SnPbSeTe in Pmn2_1
functional: optB88-vdW
E_form: -0.42 eV atom⁻¹

Ti6RhNi in Pm-3
functional: PBEsol
E_form: -0.33 eV atom⁻¹

KFe2IO6 in R3
functional: HSE06
computed minimum direct band gap: 3.708 eV
largest local spin magnetic moment μ_spin: 4.046 μB

CsKH4N2 in Pm
functional: PBEsol
lowest zone-center optical phonon frequency (negative if imaginary): -59.93 1/cm
mean clamped-ion dielectric constant: 2.851
zero-frequency electronic refractive index (directional average): 1.688

InAl3P2As2 in Amm2
functional: r²SCAN
lowest zone-center optical phonon frequency (negative if imaginary): 59.47 1/cm
Tr(κ_L)/3 at 300 K: 28.89 W/mK
average κ_L at 300 K (isotopically pure): 28.94 W/mK

TaPt2 in I4/mmm
functional: PET-OMat-S (machine-learned potential)
lowest zone-center optical phonon frequency (negative if imaginary): 105.0 1/cm

CsRbNa2Ti2O6 in Amm2, +3.6% uniaxial strain along [100]
functional: PBEsol
lowest zone-center optical phonon frequency (negative if imaginary): 37.99 1/cm
mean clamped-ion dielectric constant: 3.562
zero-frequency electronic refractive index (directional average): 1.887

Ta3W5 in Cmmm
functional: LDA
DOS near E_F (about ±0.2 eV): 0.472 states/eV per atom

CaIrRhO6 in P312
functional: MS-PBEl
magnetic moment: 0.23 μ_B/atom

BiSbAlS4Br in Cm
functional: rVV10
mean atomic volume: 24.2 A^3/atom

Ti4In3 in P6/mmm
functional: r²SCAN
remark: without LO-TO splitting
top zone-centre optical mode: 274 1/cm

TiRhPdCu in Pmmm
functional: PBEsol
E_form: -0.57 eV atom⁻¹

Ti3Cu in Pm-3n
functional: HSE06
compression modulus: 130 GPa

Ga4N2PAs in P3m1
functional: r2SCAN+SOC
DOS near E_F (about ±0.2 eV): 0.063 states/eV per atom

CSi3 in Pmmn
functional: HSEsol
mean atomic volume: 14.6 A^3/atom

SrSb2Sc2O7 in R32
functional: PBEsol
mean atomic volume: 18.2 A^3/atom

Sc3Pd2Ni in P4/mmm
functional: r²SCAN
mean atomic volume: 17.1 A^3/atom

Sc3VP4 in P3m1
functional: r²SCAN
mean atomic volume: 17.5 A^3/atom

CsLiO in P4/nmm
functional: HSE06
remark: doubtful
hole effective mass (harmonic mean over directions): 1.966 mₑ

tricalcium tungstate (Ca3WO6) in C2/m, +3% uniaxial strain along [100]
functional: PBEsol
E_strained − E_unstrained: 6.619 meV/atom
axial stress under uniaxial loading (tensile positive): 5.399 GPa

CaLaRu2Sn2 in P4mm
functional: PBEsol
lowest zone-center optical phonon frequency (negative if imaginary): 79.09 1/cm
ρ_ab (phonon-limited, 300 K): 63.18 μΩ·cm
e-ph resistivity at 300 K (I ∥ c): 88.56 μΩ·cm
λ_ep: 0.327
electron MFP at 300 K: 3.693 nm

BeHgZnS3 in Imm2, -1.5% biaxial strain in the (100) plane
functional: r2SCAN+D4
lowest zone-center optical phonon frequency (negative if imaginary): 31.43 1/cm
mean clamped-ion dielectric constant: 6.246
zero-frequency electronic refractive index (directional average): 2.499

AcCuOTe in P4/nmm, +1% biaxial strain in the (001) plane
functional: PBEsol
mean atomic volume: 21.0 A^3/atom

trigonal Se in P3121, at 4 GPa
functional: LDA
computed energy band gap: 0.00 eV
experimental value: Se (P3121) at ambient pressure: band gap = 1.8 eV (0 K)

Cd5SSe3Te in R3m
functional: LDA
mean atomic volume: 27.8 A^3/atom

Ca3NP in P6_3/mmc
functional: HSE06
computed energy band gap: 1.39 eV

MgZrN2 in R-3m, at 15 GPa
functional: PET-OMat-S (machine-learned potential)
Tr(κ_L)/3 at 300 K: 26.85 W/mK
lattice thermal conductivity perpendicular to the c axis at 300 K: 29.31 W/mK
c-axis phonon thermal conductivity κ_ph at T = 300 K: 21.91 W/mK
average κ_L at 300 K (isotopically pure): 28.36 W/mK

RbInO2 in R-3m
functional: SevenNet-0 (machine-learned potential)
compression modulus: 82 GPa

ZrPd5As in P4/mmm
functional: PBEsol
E_form: -0.66 eV atom⁻¹

CaIn4Sb2 in R-3m
functional: r²SCAN
lowest zone-center optical phonon frequency (negative if imaginary): 24.66 1/cm

ZnHfN2 in I-42d, +1.6% biaxial strain in the (001) plane
functional: QSGW
computed energy band gap: 3.82 eV

Cs2Ag2TiTe4 in C222
functional: MACE-MPA-0 (machine-learned potential)
compression modulus: 14 GPa